r2SCAN ΔSCF on r2SCAN+rVV10 geometries gives a surface Mg atom (bonded to 5 O, and to Cl of the adsorbate; level with the adsorbate-free surface's top heavy atom) beside intact adsorbed SiMe3Cl on bare MgO(100) (coverage 0.71 per nm²) (remark: its lab check passed, but had no case like this; its calibration, in a metal, may not carry over; at best metastable, as a reacted form is lower) a core-level Mg 2p3/2 binding energy (from the vacuum level of the adsorbate-free surface, calibrated to one measured line) of 53.75 eV.